Simulation summary

[PBEsol] In2PTe (P4/mmm) (remark: doubtful: the cell and its end members may not have kept one structure): energy of mixing from InTe and InP in the Fm-3m structure = 117.1 meV/atom
[WC] In4P3Te (Pm-3m) (remark: doubtful: it includes the strain energy of another functional's geometry): energy of mixing from InTe and InP in the Fm-3m structure = 84.36 meV/atom
[PET-OMAD-S (machine-learned potential)] In4PTe3 (Pm-3m) (remark: doubtful: the cell and its end members may not have kept one structure): energy of mixing from InTe and InP in the Fm-3m structure = 70.24 meV/atom